Calculated properties

At the DFT (PBEsol) level, the close-packed A-step edge (square microfacet) on the (111) face of Co (space group Fm-3m, no. 225) (vicinal (335), 7.8 Å terraces, step height 1 ML, no reconstruction, Co site with CN = 10 for r<sub>cut</sub> = 2.94 Å) shows an outward displacement from the bulk site (normal to the vicinal surface) of 0.05 Å, a mean change in its bond lengths from the bulk of 0.0 %, a centre of its occupied d states (relative to the Fermi level) of -2.15 eV and an atomic magnetic moment of 1.70 μB.